| compound | symmetry | theory | remark | ΔE (vs. I4/mcm phase) [meV/atom] |
|---|---|---|---|---|
| CoSi2 | Pnnm | PET-OMat-S (machine-learned potential) | - | 130.7 |
| Si1 Zr2 | #194 | LDA | doubtful: it includes the strain energy of another functional's geometry | 160.7 |